DFT results

[DFT-r2SCAN] L12 PdCu₃ [No. 221], substitutional Co impurity at the Pd site (Co_Pd), 1-in-8 replacement: DOS near EF (about ±0.4 eV) = 0.346 states/eV per atom, DOS spin polarization near EF = -9.64 %, largest atomic spin magnetic moment = 1.924 μ_B
[DFT-PBEsol] Co₂Ge₃O₈(100) surface [No. 12], 14.3 Å thick layer: surface energy = 0.54 J m-2
[DFT-HSE06] CoNi3Ge4 [Pm], neutral Ni vacancy (site 1 of 3), 32-atom cell, from the pure elements (remark: doubtful: it includes the strain energy of another functional's geometry): formation energy E_f = 1.44 eV
[DFT-r2SCAN] Pd4Ag3Ga [I4/mmm], (100) surface, 8.3 Å film: DOS near EF (about ±0.2 eV) = 0.288 states/eV per atom
[DFT-r2SCAN] SrPdAuAs₂(100) surface [No. 129], 6.7 Å thick layer: calculated energy band gap = 0.00 eV
[DFT-HSE06] Cd2SnSe4 [I-42m], Sb substituting for Se, 1 in 20: cell length a = 6.174 Å, lattice parameter c = 11.32 Å, mean distance between the dopant and its 3 nearest neighbours = 2.799 Å, change in average atomic volume = 1.240 %
[DFT-r2SCAN] BaMgIn₃, (100)-oriented film, approximately 7 Å thick: WF = 3.65 eV
[DFT-r2SCAN] Pd₅CuIn₄ [No. 123]: cell length a = 3.229 Å, lattice parameter c = 15.89 Å, density ρ = 10.57 g cm⁻³, average nearest-neighbor distance = 2.767 Å, shortest interatomic distance d_min = 2.674 Å
[DFT-HSE06] La₁₂Pd₂₅PtZn₈ [No. 221]: DOS near EF (about ±0.4 eV) = 0.324 states/eV per atom
[DFT-r2SCAN] Sr2Ca2SO3 [Imm2]: hole effective mass (harmonic mean over directions) = 1.374 m0
[DFT-r2SCAN] Ga3AlP2As2 [Pm], Si substituting for P (next to 4 Ga), 1 in 8: cell length a = 5.573 Å, cell parameter along the b axis = 3.939 Å, lattice parameter c = 7.881 Å, mean distance between the dopant and its 4 nearest neighbours = 2.380 Å, change in average atomic volume = 0.540 %
[AM05] In₂MnZr₂S₆(010) surface [No. 12], 10.9 Å thick layer (remark: not the ground state; doubtful: it includes the strain energy of another functional's geometry): surface energy = 0.77 J m-2
[r2SCAN+D3(BJ)] In₆GaN₂As₅ [No. 160], neutral Ga self-interstitial (Gaᵢ), 42-site supercell, all Δμ = 0 relative to the elemental phases (remark: doubtful: it includes the strain energy of another functional's geometry): formation energy E_f = -0.23 eV
[HSE12] KNaSmTaO₅(100) surface [No. 129], 5.7 Å thick layer: calculated energy band gap = 4.58 eV
[DFT-HSE06] SiC [No. 156], substitutional S impurity at the C site (S_C) (site 2 of 5), 1-in-20 replacement (remark: doubtful: the cell, or its vacuum, may be too small for this result): calculated widest band gap in the vicinity of the Fermi level = 0.845 eV, calculated energy gap between occupied and unoccupied states = 0.845 eV [expt.: undoped SiC (4H, P63mc): band gap 3.26 eV (below 5 K)]
[DFT-r2SCAN] Mn3Si [Pmmn], (001) surface, 4.2 Å film (remark: doubtful: the cells may differ in a second way, such as a distortion that only some of them made, so their differences needn't come from the stated change): magnetic moment per atom = 2.29 μ_B/atom